AlInP2 in P-4m2, Ta(Al)
functional: DFT-r2SCAN
nearest-neighbour Ta–P distance, charge state +1: 2.43 Å
off-center distance of the Ta dopant, charge state +1: 0.01 Å
nearest-neighbour Ta–P distance, charge state 0: 2.45 Å
off-center distance of the Ta dopant, charge state 0: 0.01 Å